First-principles data

DFT (PBEsol) run on CoGe2IrMn2 (P-6m2), (0001) biaxial strain, ε = -1% finished: DOS near E_F (about ±0.2 eV) = 0.715 states/eV per atom, spin polarization ratio near the Fermi energy = -3.87 %, largest on-site spin moment = 2.595 Bohr magnetons, strain energy E_s = 3.748 meV atom⁻¹, average in-plane stress (tensile positive) = -4.944 GPa
DFT (PBE) run on FePd (Pm-3m) (remark: not the ground state) finished: DOS near E_F (about ±0.2 eV) = 1.382 states/eV per atom, average v_F = 2.914 10⁵ m/s, spin polarization ratio near the Fermi energy = -82.97 %, largest on-site spin moment = 2.997 Bohr magnetons [expt.: FePd (CuAuI type, P4/mmm): ordered moment 2.85 μB (for Fe)]
Stillinger-Weber (force field) run on ordered Hg0.5Zn0.5Te (R3m) finished: mean atomic volume = 31 Å³ per atom
DFT-LDA run on Al7Ni3 (Im-3m), lattice parameters set to Pt3Al7 values finished: average nearest-neighbor distance = 2.543 Å, mean distance d_avg of the 9 nearest atoms from the Ni site = 2.552 Å